Computed values

Compound, Symmetry, Case, Functional, Remark, Top optical phonon [cm⁻¹]
TiHfPb2O6, Imm2, P = 8 GPa, HISS+SOC, without LO-TO splitting, 893